Calculated properties

formula & space group & case & functional & remark & total energy relative to the FM-initialised calculation [meV per Ni atom] \\
\hline
Ni$_{3}$Au$_{4}$ & Cm, monoclinic & spin polarization neglected & LDA & doubtful: it includes the strain energy of another functional's geometry & 4.22 \\